Simulation summary

* (102) defect chalcopyrite HgGa2Te4 surface: r2SCAN+rVV10 surface energy 0.47 J/m²
* (10-14) MoSe7F48 surface (No. 148): r2SCAN+rVV10 surface energy 0.12 J/m²
* CrB-type NbB (Cmcm), (010) surface: DFT (r2SCAN) surface energy 3.45 J/m²
* Cr-Mn-Pt compound CrMnPt6 (No. 123), (113) surface: DFT (r2SCAN) surface energy 1.99 J/m²
* (01-15) rhombohedral K2Sn2O3 surface (No. 166): r2SCAN+rVV10 surface energy 0.59 J/m²
* silver mercury indium sulfide AgHg2InS4 (No. 121), (001) surface: r2SCAN+rVV10 surface energy 0.30 J/m²
* (001) Be2Sn2AsP3 surface (No. 5): r2SCAN+rVV10 surface energy 1.17 J/m²
* Ba8Ga8O19 (C2/m), (130) surface: DFT (r2SCAN) (remark: perhaps lowered by a distortion) surface energy 0.85 J/m²
* Nb-W compound NbW (No. 65), (101) surface: r2SCAN+rVV10 surface energy 3.53 J/m²
* BaNd2NiO5 (Immm), (015) surface: DFT (r2SCAN) surface energy 0.96 J/m²
* L12 ZrIr3 (Pm-3m), (111) surface: DFT (r2SCAN) surface energy 2.59 J/m²
* (100) Ag8Hg3Sn4ReSe16 surface (No. 1): r2SCAN+rVV10 surface energy 0.26 J/m²